Computed values

reaction IrCp(CO)2(g) + 5/8 N2H4(g) → Ir(s) + 3/4 CpH(g) + 5/4 HCN(g) + 2 CO(g) + 7/8 H2(g) by ωB97M(2) with measured sublimation enthalpies (remark: the same calculation in ωB97M-V missed its lab check) → reaction enthalpy at 298 K 2.35 eV
the reaction 6 Al(N(CH3)2)3(g) + 1/2 [ScBr3]2(g) → Al3Sc(s) + 3 AlBr(g) + 18 CH3NCH2(g) + 9 H2(g) by ωB97M-V with measured sublimation enthalpies and rev-vdW-DF2's formation energy of the solid (remark: this method missed its lab check) → reaction enthalpy at 298 K 29.66 eV
reaction RuCp2(g) + 20 H2O(g) → Ru(s) + 10 CO2(g) + 25 H2(g) by ωB97M-V with measured sublimation enthalpies (remark: this method missed its lab check) → reaction enthalpy at 298 K 7.31 eV
reaction MoH2(EtCp)2(g) + 2 NH3(g) → Mo(s) + 6 C2H4(g) + 2 HCN(g) by CCSD(T) with measured sublimation enthalpies → reaction enthalpy at 298 K 5.26 eV
reaction MoO2Cl2(g) + 5 SiH3Cl(g) → MoSi2(s) + SiCl2(g) + 2 SiO(g) + 5 H2(g) + 5 HCl(g) by ωB97M(2) with measured sublimation enthalpies and rev-vdW-DF2's formation energy of the solid (remark: the same calculation in ωB97M-V missed its lab check) → reaction enthalpy at 298 K 4.14 eV
reaction Rh(EtCp)(chd)(g) + 9/4 CH3OH(g) → Rh(s) + 13/2 C2H4(g) + 9/4 CO(g), chd: 1,3-cyclohexadiene by ωB97M(2) with measured sublimation enthalpies (remark: the same calculation in ωB97M-V missed its lab check) → reaction enthalpy at 298 K 4.24 eV
reaction Ru(dmbd)(CO)3(g) + 2 [Al(CH3)2Cl]2(g) → RuAl2(s) + 2 Al(CH3)Cl2(g) + dmbd(g) + 3 CO(g) + 6 CH3(g), dmbd: 2,3-dimethylbutadiene by ωB97M(2) with measured sublimation enthalpies and rev-vdW-DF2's formation energy of the solid (remark: the same calculation in ωB97M-V missed its lab check) → reaction enthalpy at 298 K 13.85 eV
deposition of TiSi2(s) from TiF4(g) and 4 SiH2I2(g), releasing 2 SiF2(g), 4 H2(g) and 4 I2(g) by ωB97M(2) with measured sublimation enthalpies and rev-vdW-DF2's formation energy of the solid (remark: the same calculation in ωB97M-V missed its lab check) → reaction enthalpy at 298 K 6.83 eV
the reaction 2 NiCp2(g) + SiCl4(g) + 4 H2(g) → Ni2Si(s) + 4 CpH(g) + 4 HCl(g) by CCSD(T) with measured sublimation enthalpies and rev-vdW-DF2's formation energy of the solid → reaction enthalpy at 298 K 0.98 eV
net deposition reaction NbCl5 (g) + 13⁄12 Si3H8 (g) -> NbSi2 (s) + 5⁄4 SiCl4 (g) + 13⁄3 H2 (g) by ωB97M-V with measured sublimation enthalpies and rev-vdW-DF2's formation energy of the solid (remark: this method missed its lab check) → reaction enthalpy at 298 K -4.15 eV
gas-to-solid reaction forming one NiSi2(s) from Ni(PF3)4(g) and 2 SiH4(g), with 4 PF3(g) and 4 H2(g) as by-products by ωB97M-V with measured sublimation enthalpies and rev-vdW-DF2's formation energy of the solid (remark: this method missed its lab check) → reaction enthalpy at 298 K -0.34 eV
reaction 2 Co(iPr-dad)2(g) + SiCl4(g) → Co2Si(s) + 4 CH3CN(g) + 2 C2H4(g) + 10 C2H2(g) + 4 H2(g) + 4 HCl(g) + 4 NH3(g), iPr-dad: 1,4-diisopropyl-1,4-diazabutadiene by ωB97M(2) with measured sublimation enthalpies and rev-vdW-DF2's formation energy of the solid (remark: the same calculation in ωB97M-V missed its lab check) → reaction enthalpy at 298 K 28.80 eV
reaction 1/2 [RhCl(CO)2]2(g) + 3/2 [Al(CH3)2Cl]2(g) + 2 H2(g) → RhAl(s) + 2 Al(CH3)Cl2(g) + 2 CO(g) + 4 CH4(g) by CCSD(T) with measured sublimation enthalpies and rev-vdW-DF2's formation energy of the solid → reaction enthalpy at 298 K -2.50 eV
reaction RuCl2(CO)3(g) + 4 [AlH(CH3)2]2(g) → RuAl6(s) + 2 AlCl(g) + 3 CO(g) + 4 H2(g) + 16 CH3(g) by ωB97M-V with measured sublimation enthalpies and rev-vdW-DF2's formation energy of the solid (remark: this method missed its lab check) → reaction enthalpy at 298 K 29.88 eV
reaction RuCp2(g) + 1/3 Si3H8(g) → RuSi(s) + 2 CpH(g) + 1/3 H2(g) by CCSD(T) with measured sublimation enthalpies and rev-vdW-DF2's formation energy of the solid → reaction enthalpy at 298 K -1.08 eV
reaction Ti(N(CH3)2)4(g) + Al(CH3)3(g) + 7/2 H2(g) → TiAl(s) + 4 HN(CH3)2(g) + 3 CH4(g) by CCSD(T) with measured sublimation enthalpies and rev-vdW-DF2's formation energy of the solid → reaction enthalpy at 298 K -0.67 eV
reaction Rh(acac)(CO)2(g) + 2 SiH2Cl2(g) → RhSi(s) + CH3CCH(g) + SiCl2(g) + CH2CO(g) + 2 CO(g) + 1/2 H2(g) + 2 HCl(g) + H2O(g), acac: acetylacetonate by ωB97M(2) with measured sublimation enthalpies and rev-vdW-DF2's formation energy of the solid (remark: the same calculation in ωB97M-V missed its lab check) → reaction enthalpy at 298 K 4.86 eV
reaction Ti(N(CH3)2)2Cl2(g) + 15/4 [AlH(CH3)2]2(g) → Al3Ti(s) + 2 Al(N(CH3)2)(CH3)2(g) + 2 Al(CH3)2Cl(g) + 1/2 AlH2(CH3)(g) + 13/2 CH4(g) by ωB97M(2) with measured sublimation enthalpies and rev-vdW-DF2's formation energy of the solid (remark: the same calculation in ωB97M-V missed its lab check) → reaction enthalpy at 298 K -2.56 eV
the reaction 3 Ir(acac)(CO)2(g) + 5/2 Si2H6(g) → Ir3Si5(s) + 3 CH3C(O)CHCCH2(g) + 3/2 CO2(g) + 9/2 CO(g) + 15/2 H2(g) + 3/2 H2O(g), acac: acetylacetonate by ωB97M(2) with measured sublimation enthalpies and rev-vdW-DF2's formation energy of the solid (remark: the same calculation in ωB97M-V missed its lab check) → reaction enthalpy at 298 K 2.14 eV
reaction Pt(acac)2(g) + SiH3N(CH3)2(g) → PtSi(s) + 2 CH3C(O)CHCCH2(g) + CH3NCH2(g) + H2(g) + 2 H2O(g), acac: acetylacetonate by ωB97M-V with measured sublimation enthalpies and rev-vdW-DF2's formation energy of the solid (remark: this method missed its lab check) → reaction enthalpy at 298 K 1.46 eV
reaction 31 Ni(tmeda)Cl2(g) + 12 SiCl4(g) + 55 H2(g) → Ni31Si12(s) + 31 tmeda(g) + 110 HCl(g), tmeda: tetramethylethylenediamine by CCSD(T) with measured sublimation enthalpies and rev-vdW-DF2's formation energy of the solid → reaction enthalpy at 298 K 59.40 eV
reaction Co(Me-amd)2(g) + 2 SiH3CH3(g) → CoSi2(s) + 2 CH3NC(CH3)NCH2(g) + C2H4(g) + 5 H2(g), Me-amd: N,N'-dimethylacetamidinate by ωB97M(2) with measured sublimation enthalpies and rev-vdW-DF2's formation energy of the solid (remark: the same calculation in ωB97M-V missed its lab check) → reaction enthalpy at 298 K 1.75 eV